Computed values

ceria (CeO2), Zn_i | r²SCAN with HSE06 band edges (remark: a lower state may be missing; a further charge may be stable) | maximum stable charge state, q_max 2 e | q_min (lowest stable charge state) 0.00 e